We ran HSE06 on ordered Al2Si1.5Ge0.5O7 in R-3m and found that its calculated bandgap energy is 4.4 eV.
When MgHg2Zn3Te6 in Pmm2 (at 2 GPa) is calculated with GLLB-SC, the calculated bandgap energy is 1.2 eV.
We ran PBEsol on V3W5 in Im-3m (uniaxial strain ε = -1.2% along [111]) and found that its electronic density of states near the Fermi level (within about 0.2 eV) is 0.546 states/eV per atom and its uniaxial stress (+ tensile, − compressive) is -3.774 GPa.
We ran HSE06+BSE on zinc cyanamide in R-3m (uniaxial strain ε = -1% along [1-100]) and found that its lowest direct exciton binding energy is 0.473 eV and its refractive index at 589 nm including excitonic effects is 2.224.
When aluminum in P6/mmm is calculated with LDA (VWN), the electronic density of states near the Fermi level (within about 0.2 eV) is 0.508 states/eV per atom.
We ran PBEsol on Pb3Hg2Zn3S8 in P3m1 and found that its direction-averaged hole mass mh (harmonic mean) is 0.384 m₀.
When Ti2Ta2Ru2Co3Ni3 in Cm is calculated with r2SCAN+rVV10, the electronic density of states near the Fermi level (within about 0.4 eV) is 1.107 states/eV per atom.
We ran OFR2 on CrIr3 in Pm-3m (uniaxial strain ε = +0.75% along [111]) and found that its volume per atom is 14 Å³/atom.
We ran PBEsol on Fe7Co5PdNi in P4mm and found that its volume per atom is 11 Å³/atom.
We ran LDA on W2Si in P-31m (under biaxial strain of +2% in the (0001) plane) and found that its calculated bandgap energy is 0.0 eV.
When Sn2As2Te5 in P-3m1 is calculated with TASK (remark: doubtful: the gap is so narrow that the bands may be inverted), the electron effective mass m* is 0.06 m₀.
We ran PBEsol on CsAsH in C2/m and found that its direction-averaged hole mass mh (harmonic mean) is 0.445 m₀, its Voigt–Reuss–Hill shear modulus is 6.52 GPa, its E_Hill is 16.41 GPa, its Poisson's ratio (Voigt–Reuss–Hill average) is 0.258 and its vL (polycrystal) is 2.179 km/s.